DFT results

Task: estimate the DFT (PBEsol) result for TlGeSbI₆ (space group No. 149).
Answer: lowest optical phonon at the zone centre (negative if imaginary) 13.95 cm⁻¹, mean electronic relative permittivity 7.135 and long-wavelength refractive index (mean over directions) 2.671

Task: estimate the DFT-LDA result for ordered PbS₀.₅Te₀.₅ (space group No. 31).
Answer: lowest optical phonon at the zone centre (negative if imaginary) 25.22 cm⁻¹

Task: estimate the DFT (PBEsol) result for KAuSe (space group No. 63).
Answer: lowest optical phonon at the zone centre (negative if imaginary) 10.86 cm⁻¹

Q: What does hybrid DFT (HSE06) give for Ba₂RhPd (space group No. 160)?
A: The lowest optical phonon at the zone centre (negative if imaginary) is 46.64 cm⁻¹.

Task: estimate the hybrid DFT (HSE06) result for PdIn2SnBi (space group P3m1) (on the lattice of CuIn2SnBi) (remark: doubtful: a control may not isolate what it is meant to, or may not be quite as described).
Answer: lowest optical phonon at the zone centre (negative if imaginary) 55.37 cm⁻¹

Task: estimate the HSEsol result for K₃O₄Br (space group No. 139).
Answer: lowest optical phonon at the zone centre (negative if imaginary) -136.9 cm⁻¹

Task: estimate the DFT (r2SCAN) result for TaCrC (space group No. 156) (under biaxial strain of -0.75% in the (112̄0) plane).
Answer: lowest optical phonon at the zone centre (negative if imaginary) 188.8 cm⁻¹

Task: estimate the SevenNet-0 (machine-learned potential) result for ordered Ga₀.₅Al₀.₅P₀.₇₅Sb₀.₂₅ (space group No. 156).
Answer: lowest optical phonon at the zone centre (negative if imaginary) 42.68 cm⁻¹

Task: estimate the DFT (PBEsol) result for Al₂GeO₅ (space group No. 63).
Answer: lowest optical phonon at the zone centre (negative if imaginary) 154.8 cm⁻¹, mean electronic relative permittivity 3.437 and long-wavelength refractive index (mean over directions) 1.854

Q: What does hybrid DFT (HSE06) give for BaAg₂Se₂ (space group No. 164)?
A: The lowest optical phonon at the zone centre (negative if imaginary) is 44.00 cm⁻¹.

Q: What does rVV10 give for F (space group No. 69) (pressure: 3 GPa)?
A: The lowest optical phonon at the zone centre (negative if imaginary) is -69.46 cm⁻¹.

Q: What does DFT (r2SCAN) give for YCuTl5 (space group P4/mmm) (on the lattice of YCuIn5)?
A: The lowest optical phonon at the zone centre (negative if imaginary) is 47.71 cm⁻¹.

Task: estimate the PET-MAD-S 1.6 (machine-learned potential) result for AuGaS2 (space group I-42d).
Answer: lowest optical phonon at the zone centre (negative if imaginary) -51.35 cm⁻¹

Q: What does DFT (PBEsol) give for HfGaSe (space group No. 129)?
A: The lowest optical phonon at the zone centre (negative if imaginary) is 84.90 cm⁻¹, the resistivity from phonons at 300 K (in the basal plane) is 18.07 μΩ cm, the resistivity from phonons at 300 K (along c) is 151.1 μΩ cm, the electron-phonon coupling constant λ is 0.503 and the electrons' mean free path at 300 K is 6.848 nm.

Q: What does DFT (PBEsol) give for ordered Cd₀.₂Zn₀.₈Se₀.₈Te₀.₂ (space group No. 160) (pressure: 1 GPa)?
A: The lowest optical phonon at the zone centre (negative if imaginary) is 23.19 cm⁻¹.

Task: estimate the PET-MAD-S 1.6 (machine-learned potential) result for KAuSe2 (space group P4/mbm) (-2% biaxial strain in the (100) plane).
Answer: lowest optical phonon at the zone centre (negative if imaginary) 23.57 cm⁻¹

Task: estimate the DFT (PBEsol) result for NiBiIn₄ (space group No. 123).
Answer: lowest optical phonon at the zone centre (negative if imaginary) 47.80 cm⁻¹

Task: estimate the r2SCAN+D3(BJ) result for Bi₄Sb₂Se₃ (space group No. 164) (lattice fixed to that of Bi₄As₂Se₃).
Answer: lowest optical phonon at the zone centre (negative if imaginary) 24.99 cm⁻¹

Q: What does DFT (PBEsol) give for Ti3W5 (space group C2)?
A: The lowest optical phonon at the zone centre (negative if imaginary) is 130.7 cm⁻¹, the electron-phonon coupling constant λ is 0.461 and the electrons' mean free path at 300 K is 5.044 nm.

Q: What does hybrid DFT (HSE06) give for WRu₃Si₄ (space group No. 146)?
A: The lowest optical phonon at the zone centre (negative if imaginary) is 138.1 cm⁻¹.

Q: What does PET-OMat-S (machine-learned potential) give for CuZr₂As₃ (space group No. 115)?
A: The lowest optical phonon at the zone centre (negative if imaginary) is 55.61 cm⁻¹.

Task: estimate the PET-OMat-S (machine-learned potential) result for PdCu2Sn2 (space group P-6m2).
Answer: lowest optical phonon at the zone centre (negative if imaginary) 52.02 cm⁻¹

Task: estimate the DFT (PBEsol) result for CaGeF6 (space group Fm-3m).
Answer: lowest optical phonon at the zone centre (negative if imaginary) -28.07 cm⁻¹, mean electronic relative permittivity 1.928, long-wavelength refractive index (mean over directions) 1.389 and birefringence (extraordinary less ordinary index) 0.000

Q: What does DFT-LDA give for ScRuNiIn (space group No. 216)?
A: The lowest optical phonon at the zone centre (negative if imaginary) is 169.7 cm⁻¹.